First-principles data

At the GW (G0W0@PBE) level, rock salt sodium bromide ((001) plane strained biaxially by -1.2%) shows a calculated bandgap energy of 6.8 eV. Experiment gives unstrained NaBr (NaCl structure, Fm-3m) a band gap of 7.5 eV (approximate value). According to DFT-LDA, Ca3GeS [Imma, No. 74] (ε_[010] = -1.5%, uniaxial) has a calculated bandgap energy of 0.5 eV.